r²SCAN gives ordered Mg0.875Zn0.125 in I4/mmm a nearest neighbours (Mg–Mg) of 3.01 Å and a nearest neighbours (Mg–Zn) of 3.01 Å. r2SCAN+rVV10 predicts that RbPuH2Cl8 in P-1 has a nearest neighbours (H–Cl) of 1.30 Å, a nearest neighbours (Pu–Cl) of 2.50 Å and a nearest neighbours (Rb–Cl) of 3.23 Å. r2SCAN+rVV10 predicts that Ba3BiP (barium bismuth phosphide) in Pnma has a nearest neighbours (Ba–P) of 3.14 Å and a nearest neighbours (Ba–Bi) of 3.53 Å. r²SCAN gives Ca4Au2Ge in R-3m a nearest neighbours (Ca–Au) of 3.07 Å and a nearest neighbours (Ca–Ge) of 3.10 Å. r2SCAN+rVV10 gives Cs2CdH2Br6 in C2/m a nearest neighbours (H–Br) of 1.45 Å, a nearest neighbours (Cd–Br) of 2.70 Å and a nearest neighbours (Cs–Br) of 3.72 Å. r2SCAN+rVV10 predicts that Bi4V2O11 in P1 has a nearest neighbours (V–O) of 1.65 Å and a nearest neighbours (Bi–O) of 2.09 Å. r²SCAN predicts that ordered Ta0.75Nb0.25Zn2 in P3m1 has a nearest neighbours (Zn–Zn) of 2.42 Å, a nearest neighbours (Ta–Zn) of 2.90 Å and a nearest neighbours (Nb–Zn) of 2.91 Å. r²SCAN predicts that Ca2Rh2Al3 in C2/m has a nearest neighbours (Rh–Al) of 2.51 Å and a nearest neighbours (Ca–Rh) of 2.94 Å. r²SCAN predicts that LaAgGa2 in Cmcm has a nearest neighbours (Ga–Ga) of 2.55 Å, a nearest neighbours (Ag–Ga) of 2.86 Å and a nearest neighbours (La–Ga) of 3.16 Å. r²SCAN gives Hf3Ni2Zn9 in Immm a nearest neighbours (Zn–Zn) of 2.45 Å, a nearest neighbours (Ni–Zn) of 2.49 Å, a nearest neighbours (Hf–Ni) of 2.64 Å and a nearest neighbours (Hf–Zn) of 2.85 Å. r²SCAN predicts that Ni4SnSb12 in Im-3 has a nearest neighbours (Ni–Sb) of 2.59 Å and a nearest neighbours (Sn–Sb) of 3.42 Å. r²SCAN gives Ni3AgSb8 in R-3 a nearest neighbours (Ni–Sb) of 2.56 Å and a nearest neighbours (Ag–Sb) of 2.81 Å. r²SCAN gives Ag2SnF6 in P21/c a nearest neighbours (Sn–F) of 1.97 Å and a nearest neighbours (Ag–F) of 2.41 Å. r²SCAN gives intermetallic Ca2Pt2Ag in Immm a nearest neighbours (Pt–Pt) of 2.62 Å, a nearest neighbours (Pt–Ag) of 2.73 Å and a nearest neighbours (Ca–Pt) of 2.95 Å. r2SCAN+rVV10 predicts that La2Ge2Te in R-3m has a nearest neighbours (Ge–Ge) of 2.56 Å, a nearest neighbours (La–Ge) of 3.19 Å and a nearest neighbours (La–Te) of 3.30 Å. r²SCAN predicts that FrLiNd2O4 (francium lithium neodymium oxide) in Cmcm has a nearest neighbours (Li–O) of 1.99 Å, a nearest neighbours (Nd–O) of 2.34 Å and a nearest neighbours (Fr–O) of 3.22 Å. r²SCAN predicts that SrMgIr2Si (strontium magnesium iridium silicide) in P4/nmm has a nearest neighbours (Ir–Si) of 2.39 Å, a nearest neighbours (Mg–Ir) of 2.72 Å and a nearest neighbours (Sr–Ir) of 3.13 Å. r2SCAN+rVV10 predicts that Pt2SbTe3 in P-3m1 has a nearest neighbours (Pt–Te) of 2.67 Å and a nearest neighbours (Pt–Sb) of 2.73 Å. r²SCAN predicts that Mg2AuAs (magnesium gold arsenide) in Amm2 has a nearest neighbours (Mg–Au) of 2.66 Å, a nearest neighbours (Au–As) of 2.67 Å and a nearest neighbours (Mg–As) of 2.71 Å. r2SCAN+rVV10 predicts that Ge3Cl5F in Cm has a nearest neighbours (Ge–F) of 1.79 Å and a nearest neighbours (Ge–Cl) of 2.26 Å. r²SCAN predicts that LiBi(CO3)2 in R-3 has a nearest neighbours (C–O) of 1.29 Å, a nearest neighbours (Li–O) of 2.13 Å and a nearest neighbours (Bi–O) of 2.40 Å. r²SCAN predicts that SmDy2YN4 (samarium dysprosium yttrium nitride) in P2/m has a nearest neighbours (Dy–N) of 2.44 Å, a nearest neighbours (Y–N) of 2.47 Å and a nearest neighbours (Sm–N) of 2.49 Å. r2SCAN+U gives MgCrF5 in C2/c a nearest neighbours (Cr–F) of 1.88 Å and a nearest neighbours (Mg–F) of 1.91 Å. r²SCAN gives intermetallic Y2ScIn2 in P4/mbm a nearest neighbours (In–In) of 2.88 Å, a nearest neighbours (Sc–In) of 3.09 Å and a nearest neighbours (Y–In) of 3.11 Å.